hexagonal gallium nitride, As_N–Be_Ga, q = +1 by r²SCAN => Bader charge of Ga (one atom 3.2 Å from the defect's centre) 1.62 e, Bader charge of Ga (one atom 3.5 Å from the defect's centre) 1.62 e, Bader charge of Ga (one atom 3.6 Å from the defect's centre) 1.61 e, Bader charge of N (one atom 3.6 Å from the defect's centre) -1.60 e, Bader charge of Ga (one atom 3.7 Å from the defect's centre, the lower in value of 2 sorts there) 1.55 e, Bader charge of Ga (one atom 3.7 Å from the defect's centre, the higher in value of 2 sorts there) 1.61 e
clean m-HfO₂(001), P atom (bonded to 3 H, and to Hf of the surface) of intact adsorbed PH3, surface coverage 0.95 nm⁻² by PBEsol ΔSCF on r²SCAN+rVV10 geometries (remark: not checked against measurements; the surface is metastable, as it has a lower form) => core-level P 2p3/2 binding-energy shift (relative to P bonded to 3 H in gaseous PH3) -0.12 eV
reaction MoH2Cp2* → MoH2(Cp)* + (Cp)* on Si-terminated tetragonal MoSi2(112) precovered with 19.4 Mo per nm², 1.65 nm² surface supercell by r²SCAN+rVV10//rev-vdW-DF2 (remark: the same calculation in rev-vdW-DF2 missed its lab check on clean surfaces' barriers; the surface itself rearranges; DFT didn't follow the whole path) => energy of the transition state relative to the gas-phase reactant -4.37 eV
threefold-coordinated Ge defect (bonded to three Ge) to which H is added, near the interface of GeO₂ on (001)-oriented Ge, in the germanium, 1.5 Å away from interface 2 by r²SCAN (remark: one site in one model; a lower structure may be missing; not checked against measurements) => binding energy (positive if bound) relative to interstitial H 6.3 Å into the Ge (Fermi level at the VBM of Ge) 1.98 eV, binding energy (positive if bound) relative to interstitial H 6.3 Å into the Ge (Fermi level at mid-gap of Ge) 1.98 eV, binding energy (positive if bound) relative to interstitial H 6.3 Å into the Ge (Fermi level at the CBM of Ge) 1.78 eV
an extra Ni atom in hydrogenated amorphous silicon, with 10% H, charge -1, mean over cells' lowest sites by r²SCAN (remark: this method missed its lab check; a learned potential made the glass) => distance from Ni to its nearest atom 2.01 Å
gas-phase dissociation Mg(NHMe)(NEtMe)⁺ → Mg(NHMe)⁺ + NEtMe by ωB97M-V//ωB97X-D3(BJ) (remark: not checked against measurements) => dissociation energy at 0 K 2.81 eV
amorphous gallium zinc oxide with an atomic Ga:Zn ratio of 5:1, O atom (bonded to 2 Ga and 1 Zn; 2.68 Å from the defect) at interstitial H (charge -1; as a hydroxyl; nearest metals Ga at 2.4 Å, Ga at 2.6 Å, Zn at 2.6 Å, Ga at 2.7 Å and Zn at 2.9 Å) by LAK on r²SCAN geometries (remark: such values missed their lab check; a learned potential made the glass; metals trap two of the electrons; includes a lasting rearrangement of the glass; the sign means little, as η is near 1) => quadrupole coupling C_Q of ¹⁷O 4.39 MHz
hydroxyl-terminated α-Al₂O₃(0001), 15.3 bridging OH per nm², reaction Co(CO)3(NO) → Co(CO)2(NO)* + CO (neutral ligand's displacement), surface cell area 1.37 nm² by r²SCAN+rVV10 => Bader charge of the reacting O atom at the transition state -1.47 e, Bader charge of the reacting Co atom at the transition state 0.82 e, Bader charge of the reacting C atom at the transition state 1.13 e